Computed values

CaPdRuSiGe (space group C2221) by AM05 (remark: doubtful: it includes the strain energy of another functional's geometry) -> energy of mixing from CaPdRuGe2 and CaPdRuSi2 in the I-4m2 structure -4.084 meV/atom